Simulation summary

According to HSE06, BaHBrCl (Pm) has a calculated smallest valence-to-conduction band gap at the same k-point of 6.340 eV. According to HSE06, magnesite (MgCO3) (R-3c) (-4.5% strain along [1-100], no Poisson relaxation) has a calculated smallest valence-to-conduction band gap at the same k-point of 7.530 eV.